We ran r2SCAN meta-GGA on GaAlCu2O4 (Imm2, no. 44) and found that its ΔE_mix vs. P63/mmc CuAlO2 and P63/mmc CuGaO2 is 8.991 meV per atom.